First-principles data

splitting of adsorbed SiBrI into adsorbed SiBr and one iodine adatom on the silicon-terminated (10$\bar{1}$1) plane of hexagonal MoSi$_{2}$ by rev-vdW-DF2 (remark: this method missed its lab check; the surface itself rearranges; the saddle has no imaginary mode on a rigid slab; the barrier may be too low, as DFT didn't follow the whole path) → reaction barrier measured from the adsorbed reactant 0.33 eV
alpha-Al2O3 (R-3c), Cl on O's site next to a vacancy of O, charge 0, spin 1/2, about C1 symmetry, nucleus: Al with 5 O at 1.82 to 2.06 Å, 2.56 Å from the atom with the most spin by PBEsol on HSE06 geometries → quadrupole coupling constant C$_{Q}$(²⁷Al) -8.95 MHz, spin density integrated over the atom's Voronoi cell 0.193 electrons
freestanding (001)-oriented tetragonal ZrO$_{2}$ (P42/nmc) thin film with a thickness of 6 cation layers, ε$_{∥}$ = -1.5% (biaxial), both faces clean, (hkl) in the 3.6 × 3.6 × 5.2 Å setting by r2SCAN+rVV10 (remark: this method missed its lab check) → percentage change from bulk in the separation of cation layers 1 and 2 (labelled from the surface inwards, mean of upper and lower faces) 1.9 %, percentage change from bulk in the separation of cation layers 2 and 3 (labelled from the surface inwards, mean of upper and lower faces) 0.9 %, percentage change from bulk in the separation of cation layers 3 and 4 (labelled from the surface inwards, mean of upper and lower faces) 0.6 %
CoSi (P2$_{1}$3), off-center H_Si by RPBE (remark: not checked against measurements; it's magnetic in only some functionals) → relative formation energy of H (most stable site = 0) under extreme Co-rich conditions, at which a native defect forms at no energy cost 0.00 eV, relative formation energy of H (most stable site = 0) under extreme Si-rich conditions, at which a native defect forms at no energy cost 1.61 eV, relative formation energy of H (most stable site = 0) at chemical potentials midway between the two limits 0.47 eV
W-doped m-HfO$_{2}$ (space group P21/c), 6.25% W and 3.12% charge-compensating vacancies on the cation sites, zero external stress, random alloy modelled by one Hf$_{29}$W$_{2}$O$_{64}$ SQS by hybrid DFT (HSE06) (remark: not checked against measurements) → computed band gap E$_{g}$ (counting any defect levels) 4.0 eV
Si(100)-(2×1) with two H atoms per dimer, one at each end, O atom (in C3H6O2; bonded to H and C) of reacted EtCOOH (inserted into a surface Si-Si bond), θ = 0.85 nm⁻² by r2SCAN ΔSCF on r2SCAN+rVV10 geometries (remark: other products may be lower) → binding energy E$_{b}$ of the oxygen 1s level with respect to the vacuum level of the surface without adsorbates (calibrated to one measured line) 537.54 eV
the aqueous reaction HF + Ge(OH)3(OGeF3) → GeF4 + Ge(OH)4, undissociated molecules at 1 mol/L in pure water, no explicit solvent by LC-ωPBE-D3(BJ)/SMD//B3LYP-D4 (remark: checked against only a few measurements; the continuum hydrates HF too weakly) → ΔG$_{rxn}$ at 25 °C -5.6 kJ/mol
a-SiO$_{2}$ with an OH site density of 4.1 sites/nm², tetrakis(dimethylamido)zirconium adsorbed, 10 Pa gas pressure, 1.45 nm² cell by transition-state theory on HSE06-D3(BJ)//r2SCAN+rVV10 (remark: not checked against measurements; one patch of a glass that a learned potential made; the slab has a lower form) → log10 of the fractional coverage of physisorbed or chemisorbed intact molecules in equilibrium with the gas at 250 °C, not counting reactions -4.2
ZrN (Fm$\bar{3}$m), freestanding [110]-oriented nanowire, 0.43 nm in diameter,, longitudinal transport at 300 K, one 4-atom Zr$_{2}$N$_{2}$ unit per period by RPBE on rescaled r2SCAN geometries (remark: not checked against measurements; gapped, so only thermal carriers conduct and the value is very unsure) → conductance in the ballistic limit 0.0032 G₀, ballistic Landauer conductance per cross-sectional area G/A 0.0017 ×10¹⁵ S/m², conductance per unit cross section relative to bulk in the ballistic limit 0.0015, fraction of bulk conductivity at the same constant scattering time 0.0003
dissociation of Zn(acac)* into Zn* and acac* on Cu(111), acac: acetylacetonate by rev-vdW-DF2 (remark: this method missed its lab check) → reaction barrier measured from the adsorbed reactant 0.88 eV
gas-phase ion-pair formation e⁻ + ZrF2(NMe2) → ZrF(NMe2)⁺ + F⁻ + e⁻ by PBE0-D3(BJ)//ωB97X-D3(BJ) (remark: not checked against measurements) → thermochemical onset at 0 K 9.72 eV
α-MgPd$_{3}$ (I4/mmm), after r2SCAN structural relaxation by DFT-PBEsol → G/A (ballistic) across (001) 0.395 ×10¹⁵ S/m², G/A (ballistic) across (100) 0.657 ×10¹⁵ S/m², G/A (ballistic) across (110) 0.661 ×10¹⁵ S/m², G/A (ballistic) across (101) 0.649 ×10¹⁵ S/m², G/A (ballistic) across (111) 0.657 ×10¹⁵ S/m²